Calculated properties

When the RaZnPF (100) surface (#129) (8.3 Å thick) is calculated with SOGGA, the valence band maximum below the vacuum level is 3.61 eV.
We ran LDA on the ordered AlP0.6Sb0.4 (100) surface (#44) (4.1 Å thick) and found that its valence band maximum below the vacuum level is 5.83 eV.
When the Ba2Se3 (110) surface (#109) (8.6 Å thick) is calculated with HISS+SOC, the valence band maximum below the vacuum level is 5.30 eV.
When the ordered PbS0.5Se0.5 (010) surface (#69) (15.0 Å thick) is calculated with PBEsol, the valence band maximum below the vacuum level is 4.40 eV.
We ran r2SCAN on the scheelite-type ScVO4 (001) surface (13.2 Å thick) and found that its valence band maximum below the vacuum level is 8.11 eV.
When the Ca2Ni3O8 (110) surface (#12) (10.0 Å thick) is calculated with LDA, the valence band maximum below the vacuum level is 5.37 eV.
We ran r2SCAN on the La3NPBi (001) surface (#11) (9.3 Å thick) and found that its valence band maximum below the vacuum level is 2.76 eV.
We ran PBEsol on a freestanding sheet of ZrW2O8 and found that its valence band maximum below the vacuum level is 8.95 eV.
When a freestanding sheet of HfS2 is calculated with vdW-DF2, the valence band maximum below the vacuum level is 6.77 eV.
When the MgY2F8 (010) surface (#12) (10.5 Å thick) is calculated with r2SCAN, the valence band maximum below the vacuum level is 8.70 eV.
When a freestanding sheet of Co3NiO8 (#166) (1 layer thick) is calculated with HSE06, the valence band maximum below the vacuum level is 9.60 eV.
When the KNaLaNbO5 (100) surface (#129) (5.8 Å thick) is calculated with r2SCAN, the valence band maximum below the vacuum level is 5.34 eV.